Calculated properties

Within r2SCAN meta-GGA, ordered Hf0.5Zr0.5RuSb (P-4m2) is found to have a lattice constant a of 4.453 Å, a lattice constant c of 6.303 Å, a density of 9.506 g/cm³, a mean distance to the nearest neighbour of 2.725 Å, a shortest distance from Hf to its first shell of neighbours of 2.720 Å and a longest distance from Hf to its first shell of neighbours of 2.720 Å.
Within DFT (PBEsol), Ba2FeInO6 (Fm-3m) (remark: not the ground state; without LO-TO splitting) is found to have a highest zone-center phonon of 703 cm⁻¹.